At the r²SCAN level, amorphous La0.92Hf0.08O1.36N0.12 (remark: a learned potential made the glass) shows a static dielectric constant ε_0 of 28.8.
At the r²SCAN level, amorphous SiO2–Al2O3–P2O5 (65.8 mol% SiO2, 21.5 mol% Al2O3, 12.8 mol% P2O5) (remark: a learned potential made the glass) shows a static dielectric constant ε_0 of 4.47.
At the r²SCAN level, amorphous Hf0.62Si0.19Mg0.13Al0.06O1.23N0.41 (remark: a learned potential made the glass) shows a static dielectric constant ε_0 of 16.8.
At the r²SCAN level, amorphous In2O3–Ga2O3–ZnO–SnO2 (35.4 mol% In2O3, 18.5 mol% Ga2O3, 30.8 mol% ZnO, 15.4 mol% SnO2) (remark: a learned potential made the glass) shows a static dielectric constant ε_0 of 14.1.
At the r²SCAN level, amorphous SiO2–MgO (93 mol% SiO2, 7 mol% MgO) (remark: a learned potential made the glass) shows a static dielectric constant ε_0 of 4.03.
According to r²SCAN, amorphous Si44C28N28 at 2.379 g/cm³ (remark: a learned potential made the glass) has a static dielectric constant ε_0 of 8.76.
According to r²SCAN, amorphous Si31Sb15Te54 (at.%) (remark: a learned potential made the glass) has a static dielectric constant ε_0 of 16.3.
According to r²SCAN, amorphous Hf0.78Y0.22O1.09N0.54 (remark: a learned potential made the glass) has a static dielectric constant ε_0 of 22.0.
At the r²SCAN level, amorphous Sb37S37Se26 (remark: a learned potential made the glass) shows a static dielectric constant ε_0 of 20.7.
According to r²SCAN, amorphous Ge33Sb28Se23S16 (at.%) (remark: a learned potential made the glass) has a static dielectric constant ε_0 of 23.9.
At the r²SCAN level, amorphous Ge22As18Sb21Te39 (at.%) (remark: a learned potential made the glass) shows a static dielectric constant ε_0 of 27.8.
At the r²SCAN level, amorphous Ga2O3-In2O3 (molar ratio 55:45) (remark: a learned potential made the glass) shows a static dielectric constant ε_0 of 13.6.
At the r²SCAN level, amorphous In2O3–Ga2O3–GeO2 (41.7 mol% In2O3, 25 mol% Ga2O3, 33.3 mol% GeO2) (remark: a learned potential made the glass) shows a static dielectric constant ε_0 of 13.0.
At the r²SCAN level, amorphous La61Y39 oxide (remark: a learned potential made the glass) shows a static dielectric constant ε_0 of 22.5.
At the r²SCAN level, amorphous Hf86Si8Lu6 oxide (remark: a learned potential made the glass) shows a static dielectric constant ε_0 of 17.8.
According to r²SCAN, amorphous Al54Hf27Y19 oxide (remark: a learned potential made the glass) has a static dielectric constant ε_0 of 13.3.